Calculated properties

formula & symmetry & system & theory & result \\
\hline
tetragonal HfSiTi & No. 139 & - & PBEsol+DMFT & highest long-lived on-site d-electron moment in the paramagnetic (PM) phase 0.285 μ_B; max. instantaneous d moment 1.655 μ_B; quasiparticle mass renormalization 1.232 \\
rhombohedral In$_2$SY$_2$ & No. 166 & +1% biaxial strain in the (0001) plane & r²SCAN+D3(BJ) & atomic volume 26.4 A^3/atom \\
orthorhombic ordered In$_{0.2}$Ga$_{0.2}$Al$_{0.6}$Sb & No. 44 & - & DFT (r2SCAN) & calculated minimum direct band gap 0.958 eV \\
Ga3AlBP5 & R3m & -2.25% uniaxial strain along [11-20], other dimensions held & DFT (r2SCAN) & softest optical mode frequency at q = 0 (negative if unstable) 64.02 cm⁻¹ \\